DFT results

Task: estimate the HISS+SOC result for the (100) surface of LiMgCl2Br (P21/m) (12.5 Å film).
Answer: electron affinity 2.00 eV